r2SCAN+rVV10 predicts that K3LaPu2S6 in C2/m has a dNN(Pu–S) of 2.82 Å, a dNN(La–S) of 2.89 Å and a dNN(K–S) of 3.17 Å. r2SCAN+rVV10 gives C18H28N2Si2 in P-1 an enthalpy of formation of -0.12 eV atom⁻¹.